r2SCAN ΔSCF on r2SCAN+rVV10 geometries run on bare α-Al2O3 (0001) substrate, surface Al atom (bonded to 3 O, and to C of the adsorbate; 0.6 Å above the adsorbate-free surface's top heavy atom; one of 2 alike) beside reacted AlEt3 (split into C2H5Al (on O) and 2 × C2H5 (on Al)), adsorbed at an areal density of 0.73/nm² (remark: its lab check passed, but had no case like this; its calibration, in a metal, may not carry over; other products may be lower) finished: binding energy Eb of the aluminum 2p3/2 level with respect to the vacuum level of the surface without adsorbates (calibrated to one measured line) = 77.45 eV